First-principles data

Hf2Ni3Bi3 (space group Imm2) was studied in r²SCAN with spin-orbit coupling, where its mean spin splitting at the Fermi level in r2SCAN equals 117 meV.
Within r²SCAN with spin-orbit coupling, PdPbSb (space group F-43m) is found to have a mean spin splitting at the Fermi level in r2SCAN of 41 meV.